Simulation summary

Q: What does DFT-PBEsol give for L12 Ag3Au (Pm-3m) (on the lattice of Ag3In)?
A: The density of states within about 0.2 eV of the Fermi level is 0.275 states/eV per atom and the mean Fermi velocity is 10.49 10⁵ m/s.

Task: estimate the DFT-PBEsol result for AuCu3-type ScPd3.
Answer: density of states within about 0.2 eV of the Fermi level 0.727 states/eV per atom, mean Fermi velocity 3.529 10⁵ m/s, shear modulus (Hill average) 71.34 GPa, Young's modulus (Hill average) 187.6 GPa, elastic constant C11 229.2 GPa and elastic constant C12 138.6 GPa

Task: estimate the vdW-DF-C09 result for hexagonal tungsten carbide (P-6m2, #187).
Answer: density of states within about 0.2 eV of the Fermi level 0.147 states/eV per atom

Q: What does DFT-PBEsol give for cubic Hf1 Rh3 (Pm-3m, #221) (biaxial ε∥ = -1.2%, (001) plane)?
A: The density of states within about 0.2 eV of the Fermi level is 0.859 states/eV per atom, the mean Fermi velocity is 4.403 10⁵ m/s, the Drude plasma energy (mean over directions) is 6.114 eV, the Drude plasma energy (in the basal plane) is 6.171 eV, the Drude plasma energy (along c) is 5.997 eV and the resistivity times mean free path, ρλ (mean over directions) is 7.241 10⁻¹⁶ Ω m².

Task: estimate the DFT-r2SCAN result for hexagonal Pt1 Zn1 (P-6m2, #187).
Answer: density of states within about 0.2 eV of the Fermi level 0.436 states/eV per atom, mean Fermi velocity 8.048 10⁵ m/s, Drude plasma energy (mean over directions) 7.837 eV, Drude plasma energy (in the basal plane) 7.152 eV, Drude plasma energy (along c) 9.052 eV and resistivity times mean free path, ρλ (mean over directions) 7.714 10⁻¹⁶ Ω m²

Task: estimate the optB86b-vdW result for B32 LiGa (remark: doubtful).
Answer: density of states within about 0.2 eV of the Fermi level 0.129 states/eV per atom

Task: estimate the DFT (LDA) result for tetragonal NaZnSb (sodium zinc antimonide) (P4/nmm, #129).
Answer: density of states within about 0.2 eV of the Fermi level 0.083 states/eV per atom

Task: estimate the DFT-PBE result for alpha-tin (Fd-3m, #227) (remark: doubtful).
Answer: density of states within about 0.2 eV of the Fermi level 0.078 states/eV per atom

Task: estimate the DFT (LDA) result for tetragonal Cu2 Sc1 Si2 (I4/mmm, #139).
Answer: density of states within about 0.2 eV of the Fermi level 0.227 states/eV per atom

Task: estimate the vdW-DF-C09 result for tetragonal Pt2Si (diplatinum silicide) (I4/mmm, #139).
Answer: density of states within about 0.2 eV of the Fermi level 0.244 states/eV per atom and mean Fermi velocity 10.84 10⁵ m/s

Q: What does DFT (LDA) give for TiAlN (I-4m2)?
A: The density of states within about 0.2 eV of the Fermi level is 0.676 states/eV per atom.

Task: estimate the DFT-PBE result for beta-brass (CuZn) (biaxial ε∥ = -1%, (111) plane).
Answer: density of states within about 0.2 eV of the Fermi level 0.251 states/eV per atom, mean Fermi velocity 13.38 10⁵ m/s, Drude plasma energy (mean over directions) 9.603 eV, Drude plasma energy (in the basal plane) 9.592 eV, Drude plasma energy (along c) 9.627 eV and resistivity times mean free path, ρλ (mean over directions) 7.240 10⁻¹⁶ Ω m²